First-principles data

We ran r2SCAN on Fe on Si's site in alpha-quartz SiO2 in P3221 (net spin 5 μB at charge -1 and 4 μB at charge -2) (remark: such values missed their lab check) and found that its reorganisation energy λ for q = -1, starting at the q = -2 equilibrium geometry is 1.18 eV, its Huang–Rhys factor in charge state -1, starting from the geometry of charge state -2 is 28, its accepting-mode phonon energy ħΩ for charge state -1, along the -1/-2 configuration coordinate is 34 meV, its reorganisation energy λ for q = -2, starting at the q = -1 equilibrium geometry is 0.98 eV, its Huang–Rhys factor in charge state -2, starting from the geometry of charge state -1 is 24 and its accepting-mode phonon energy ħΩ for charge state -2, along the -1/-2 configuration coordinate is 31 meV.
When polar orthorhombic ZrO$_2$ (space group 29) with cation-site Sr at 3.12% and compensating O vacancies on 1.56% of the O sublattice ((111) growth plane, -1% biaxial strain, disorder represented by a single quasi-random Zr$_{31}$SrO$_{63}$ supercell) is calculated with r2SCAN+rVV10, the mean q$_B$(Sr) is 1.59 e, the mean q$_B$(Zr) is 2.68 e and the mean q$_B$(O) is -1.35 e.
We ran HSE06 on Mg on Zn's site next to Zn on Ga's site in InGaZnO4 in P2/m (Ga and Zn ordered in rows, charge 0, spin 1/2, about C1 symmetry, nucleus: Ga with 5 O at 1.88 to 2.00 Å, 1.94 Å from the atom with the most spin) and found that its C$_Q$(⁶⁹Ga) is 23.9 MHz, its asymmetry of the EFG tensor is 0.01, its local spin population from Voronoi analysis is -0.011 electrons, its s contribution to the site's PAW-sphere spin magnetisation is -0.004 electrons, its spin-up minus spin-down p occupation in the atom's PAW sphere is -0.009 electrons and its d-orbital spin population in the atom's PAW sphere is -0.001 electrons.
We ran HSE06//r2SCAN+rVV10 on the reaction NH2(surface) + HF(g) → F(surface) + NH3(g) on β-Si$_3$N$_4$(0001) with 6.0 NH$_2$ and 6.0 NH per nm², in which F has replaced 6.0 NH$_2$ per nm² (1.50 nm² supercell) (remark: not checked against measurements) and found that its avg. reaction energy, zero to current coverage is -1.02 eV and its interval-averaged reaction energy (coverage from 4.0/nm² to the current coverage) is -0.93 eV.
We ran rev-vdW-DF2 on the reaction CHCCCH* → CHCCC* + H* on Mo(321) and found that its transition-state C–H bond length for the bond being broken is 1.55 Å, its transition-state imaginary-mode wavenumber with immobile slab atoms, sign dropped is 972 cm⁻¹, its transition-state net Bader charge of the adsorbate is -2.47 e and its zero-point energy contribution to the forward activation barrier is -0.15 eV.
When the reaction CH3O* → HCHO* + H* on N/Ti-terminated TiN(100) is calculated with harmonic transition-state theory on r2SCAN+rVV10//rev-vdW-DF2 (remark: the same calculation in rev-vdW-DF2 missed its lab check on barriers), the log10(k$_1$/s⁻¹), forward step, T = 200 °C is -5.7, the log10(k$_1$/s⁻¹), forward step, T = 300 °C is -2.8, the log10(k$_1$/s⁻¹), forward step, T = 400 °C is -0.7 and the log10 of the backward rate constant in site⁻¹ s⁻¹ at 300 °C and unit coverages is 7.1.
We ran PBE0-D3(BJ)//ωB97X-D3(BJ) on the gas-phase dissociative electron attachment e⁻ + HfCl2(NH3) → HfCl(NH3) + Cl⁻ (remark: not checked against measurements) and found that its thermochemical threshold E$_{th}$(0 K) is 1.47 eV.
When NH2NH adsorbed on Ru(10-11) is calculated with r2SCAN+rVV10//rev-vdW-DF2 (remark: the same calculation in rev-vdW-DF2 missed its lab check), the E$_{form}$ using NH$_3$ gas and H$_2$ gas as references is -0.16 eV.
When the reaction cyclo[CCHCHCHCH]* → CHCHCHCHC* on Al/Ir-terminated IrAl(110) is calculated with r2SCAN+rVV10//rev-vdW-DF2 (remark: the same calculation in rev-vdW-DF2 missed its lab check), the activation energy (E$_a$) relative to the adsorbed reactant state is 0.77 eV.
When an ordered monolayer of the amine C12H27N (R-NH2 → RNH2*, R = dodecyl) on unmodified HfO$_2$(-111) in the monoclinic phase (packing density 4.58 molecules/nm², 2 per supercell) is calculated with rev-vdW-DF2, the number of gauche torsions along the tails, N$_g$ is 0 per cell, the average number of bonds formed with the substrate is 1 per molecule and the average N–Hf bond length (molecule–surface) is 2.42 Å.
We ran transition-state theory on r2SCAN+rVV10 on the reaction [CH3O3S]* + HfCl4 → Cl* + [CH3O3S]HfCl3* at a full inhibitor layer of methanesulfonic acid (bound by MeSO3H → CH3SO3* + ½ H2; 5.4 per nm²) on bare copper(111) (1.48 nm² surface unit cell, gas-phase pressure of 10 Pa) (remark: not checked against measurements; the reference layer relaxed to a lower form; with estimated vibrations) and found that its log10 of the frequency factor for reaction of the adsorbed molecule in s⁻¹ at 250 °C is 13.1 and its log10 k$_{fwd}$ (k$_{fwd}$ in s⁻¹, adsorbed reactant) at 250 °C is 1.8.
When a Ga atom (neighbours O at 1.89, 1.89, 1.99, 2.04 and 2.06 Å; nearest metal Ga at 2.82 Å; 2.1 Å from the defect) at an O vacancy holding one H (charge 0; as H on metal; the missing O was bonded to 2 Ga and 2 Zn; nearest metals Ga at 1.9 Å, Zn at 2.1 Å, Ga at 2.1 Å, Zn at 3.2 Å and Ga at 3.2 Å) in amorphous gallium zinc oxide with an atomic Ga:Zn ratio of 2:1 is calculated with LAK on r2SCAN geometries (remark: not checked against measurements; a learned potential made the glass; the isotropic part lacks core polarization; this form is never the stable one in HSE06), the Fermi contact term of the ⁶⁹Ga nucleus is 51.1 MHz, the smallest-magnitude principal value of the ⁶⁹Ga hyperfine tensor is 46.6 MHz, the intermediate-magnitude ⁶⁹Ga A-tensor principal component is 47.2 MHz and the principal ⁶⁹Ga hyperfine coupling constant of largest magnitude is 59.6 MHz.
When the gas-phase reaction CoCp(CO) + Si(OH)(CH3)(OSiH3)2 → CoH(OSi(CH3)(OSiH3)2)Cp(CO) (second reactant: a molecular model of a silanol beside a methyl; surface modeled: a low-k organosilicate) is calculated with transition-state theory with Eckart tunneling on ωB97M-V//ωB97X-D3(BJ) (remark: not checked against measurements; needs a change of spin, so may be far slower), the log10 of the ratio of the singlet-path reaction rate to the collision rate at 100 °C in the high-pressure limit is -19.7, the log10 of the ratio of the singlet-path reaction rate to the collision rate at 200 °C in the high-pressure limit is -17.4, the log10 of the ratio of the singlet-path reaction rate to the collision rate at 300 °C in the high-pressure limit is -15.9 and the log10 of the ratio of the singlet-path reaction rate to the collision rate at 400 °C in the high-pressure limit is -14.7.
We ran harmonic transition-state theory on r2SCAN+rVV10//rev-vdW-DF2 on the transfer of one N(CH$_3$)$_2$ group from adsorbed Ta(N(CH$_3$)$_2$)4 to the Si-terminated TaSi$_2$(10-12) surface to leave adsorbed Ta(N(CH$_3$)$_2$)3 (remark: the same calculation in rev-vdW-DF2 missed its lab check on barriers) and found that its log10(k$_1$/s⁻¹), forward step, T = 200 °C is 6.8, its log10(k$_1$/s⁻¹), forward step, T = 300 °C is 7.9, its log10(k$_1$/s⁻¹), forward step, T = 400 °C is 8.6 and its log10 of the backward rate constant in site⁻¹ s⁻¹ at 300 °C and unit coverages is -9.3.
When MoNCl$_2$* decomposition to MoNCl* + Cl* over Mo/N-terminated β-Mo$_2$N(001) is calculated with harmonic transition-state theory on rev-vdW-DF2 (remark: this method missed its lab check on barriers), the log10(k$_1$/s⁻¹), forward step, T = 200 °C is 8.5, the log10(k$_1$/s⁻¹), forward step, T = 300 °C is 9.3, the log10(k$_1$/s⁻¹), forward step, T = 400 °C is 9.8 and the log10 of the backward rate constant in site⁻¹ s⁻¹ at 300 °C and unit coverages is 6.9.
When the reaction C5H13O2Si* → C3H7* + C2H6O2Si* at a full inhibitor layer of trimethoxy(propyl)silane (bound by Si(nPr)(OMe)3 → SiC5H13O2* + CH3O*; 1.3 per nm²) on bare C54-phase TiSi$_2$(001) (surface cell area 1.57 nm²) is calculated with transition-state theory on optB88-vdW//r2SCAN+rVV10 (remark: r2SCAN+rVV10 missed its lab check on layers' densities and losses; the slab has a lower form), the E$_a$(forward, 250 °C) in the Arrhenius rate law is 1.86 eV, the log10 of the forward rate constant in s⁻¹ at 250 °C is -4.7 and the log10 of the forward turnover frequency in s⁻¹ at 250 °C, neglecting the reverse reaction is -4.7.